DFT results

According to CCSD(T)//ωB97X-D3(BJ), the gas-phase dissociation SiMe(OMe)3 → Si(OMe)3 + CH3 (remark: not checked against measurements) has a BDE(0 K) of 4.16 eV.

At the binary-encounter-Bethe (BEB) theory on Hartree-Fock orbitals with an ωB97M-V threshold level, gaseous SnOCl2 (name: dichlorooxotin) (remark: not checked against measurements) shows a total electron-impact ionization cross section Q_ion(100 eV) of 10.3 Å², a total electron-impact ionization cross section Q_ion(200 eV) of 8.12 Å², a total electron-impact ionization cross section Q_ion(500 eV) of 4.73 Å² and a total electron-impact ionization cross section Q_ion(1000 eV) of 2.86 Å².